Calculated properties

Formula	Case	Method	Remark	Result
bare anatase TiO2(101)	etch step SF4(g) → F (on 1 Ti) + SF3 (on 1 O) (SF4 breaking its S-F bond), 1.16 nm² cell	r2SCAN+rVV10	not checked against measurements; no saddle was found; the barrier from the intact adsorbed state is unknown	energy barrier measured from the path's initial state 0.00 eV
O-precovered Ru(0001) (0.25 ML, hcp sites, 2×2)	N atom (bonded to 2 C and Zr, and to Ru of the surface; one of 2 alike) of intact adsorbed Zr(NMe2)4, areal coverage of 0.99 per square nanometer	r2SCAN on r2SCAN+rVV10 geometries	-	net Bader charge of the nitrogen atom in the ground state -1.17 e; Bader atomic charge q(N) in the core-hole final state, hole charge counted -1.16 e; number of electrons gained by the adsorbate on core-hole formation from Bader analysis, which overestimates the charge transfer 0.60; full span of initial-state N 1s XPS shifts within the set of like atoms (highest − lowest) 0.11 eV
hydroxylated α-Al2O3(0001) surface with 15.3 bridging OH groups per nm²	band of the C-C stretch of CH bonded to two C (the higher in wavenumber of 2 such; one mode per cell) at the reacting site after the step O-H* + Hf(MeCp)2Me(OMe) → O-Hf(MeCp)2(OMe)* + CH4, 1.4 nm² supercell	rev-vdW-DF2	not checked against measurements; the product may have lower forms	IR intensity per cell from the dynamic dipole normal to the surface 0.0 km/mol
gas-phase ion-pair formation e⁻ + InH2(NMe3) → InH2⁻ + NMe3⁺ + e⁻	-	ωB97M-V//ωB97X-D3(BJ)	not checked against measurements	thermochemical reaction threshold ΔE(0 K) 7.13 eV
amorphous-phase Si3N4	reaction Si-N + H2S → Si-SH + H-N of one molecule with one Si-N bond, one representative bond, d(Si–N) = 1.74 Å, forming ∠Si–N–Si = 109° and 130°, attacked Si bound to 4 N, leaving N to 3 Si	r2SCAN on r2SCAN+rVV10 geometries	the same calculation in r2SCAN+rVV10 missed its lab check on reaction energies; a learned potential made the glass; other bonds change too; the attacked bond doesn't fully break	reaction energy ΔE referenced to the isolated molecule and the bare glass, negative if favorable 3.14 eV
Ga2O3 with an amorphous structure	Ga atom (bonded to 5 O; to 4 O without the defect; 2.41 Å from the defect) at interstitial H (charge +1; as a hydroxyl; nearest metals Ga at 2.4 Å, Ga at 2.5 Å, Ga at 2.8 Å, Ga at 3.3 Å and Ga at 3.3 Å)	r²SCAN	such values missed their lab check; a learned potential made the glass; includes a lasting rearrangement of the glass; the sign means little, as η is near 1	⁷¹Ga quadrupole coupling C_Q (eQV_zz/h) -20.1 MHz; ηQ 0.96
indium zinc oxide (amorphous, 1 In per 1 Zn)	O atom (bonded to 1 In and 3 Zn; 3.94 Å from the defect) at an O vacancy holding two H (charge 0; as two H on metals; the missing O was bonded to 4 In; nearest metals In at 2.1 Å, In at 2.2 Å, In at 2.2 Å, In at 2.3 Å and Zn at 3.5 Å)	HSE06 on r2SCAN geometries	such values missed their lab check; a learned potential made the glass	¹⁷O C_Q 1.17 MHz
gaseous RhCp(PF3)⁻	doublet, anion of: (cyclopentadienyl)(trifluorophosphine)rhodium	ωB97X-D3(BJ)	-	min. Rh-C distance (centre to ligand) 2.335 angstrom; longest center-to-ligand Rh–C distance 2.365 angstrom; Rh–P distance 2.059 angstrom; ∠Cp–Rh–P 151 °